Simulation summary

melt-quenched amorphous InGaZnO₄ (quench rate 3 K/ps), O atom (bonded to 1 In and 3 Ga; 2.95 Å from the defect) at interstitial H (charge -1; as H on metal; nearest metals Ga at 1.6 Å, In at 2.1 Å, Zn at 2.6 Å, Zn at 3.2 Å and Zn at 3.3 Å) by LAK on r2SCAN geometries (remark: such values missed their lab check; a learned potential made the glass; usually not the lowest form at this charge; includes a lasting rearrangement of the glass) → quadrupole coupling C_Q of ¹⁷O -3.31 MHz